Simulation summary

Within r2SCAN+rVV10, GaAuSe2 in P4_2/m, No. 84 is found to have an electron DOS effective mass of 0.72 m0, a 300 K effective density of conduction-band states NC of 1.5e+19 cm^-3, a gap to the next-higher conduction band of 0.76 eV, a valence-band hole effective mass of 0.70 m0, a hole DOS effective mass of 1.2 m0 and an effective density of states in the valence band at 300 K of 3.3e+19 cm^-3.
Within r²SCAN, Ti4C2S in Cmcm, No. 63 is found to have a Vzz(C) of -0.57 ×10²¹ V/m², a η of the EFG at C of 0.68, a Vzz(S) of 3.96 ×10²¹ V/m², a η of the EFG at S of 0.73, a magnitude of the S quadrupole coupling constant of 6.65 MHz and a highest nuclear quadrupole resonance frequency of sulfur of 3.61 MHz.
Within r²SCAN, Bi2Pd7SbAs2 in I4/mmm, No. 139 is found to have a reflectivity for light of wavelength 450 nm of 64 %, a reflectivity for light of wavelength 550 nm of 66 %, a reflectivity for light of wavelength 633 nm of 68 % and a reflectivity for light of wavelength 650 nm of 67 %.
Within r²SCAN, Al2Ir2CoCrZr2 in P-4m2, No. 115 is found to have an elastic stiffness constant C11 of 296 GPa, an elastic stiffness constant C12 of 86.6 GPa, an elastic stiffness constant C13 of 146 GPa, an elastic stiffness constant C33 of 200 GPa, an elastic stiffness constant C44 of 111 GPa and an elastic stiffness constant C66 of 67.0 GPa.
NiDyB4 in I4/mmm, No. 139 was studied in r²SCAN, where its maximum ρλ over the transport axes equals 23.4 ×10⁻¹⁶ Ω m².
Within r²SCAN, CuNiCa2 in P2_1/m, No. 11 is found to have a mean Bader atomic volume of calcium of 15.9 Å³, a mean Bader atomic volume of nickel of 29.6 Å³ and a mean Bader atomic volume of copper of 28.6 Å³.
Within HSE06, SmPrK2S4 in P2/m, No. 10 (remark: 4f levels left out) is found to have a computed VBM–CBM gap of 3.1 eV.
Ag2Au5Al2 in C2/m was studied in r²SCAN, where its computed band-gap energy (incl. SOC) equals 0.00 eV.